Calculated properties

According to rev-vdW-DF2, NiCp(NO) adsorbed on Al/Ni-terminated NiAl(110) precovered with 12.8 Al per nm² (A = 0.94 nm²) (remark: the surface itself rearranges) has a d(Ni–N) in the adsorbate of 2.04 Å and a d(N–O) in the adsorbate of 1.54 Å.